DFT results

With DFT-HSE06, we obtain for ordered Nb₂MoSi₁.₅Ge₀.₅ (space group Cm) a computed band gap of 0.00 eV.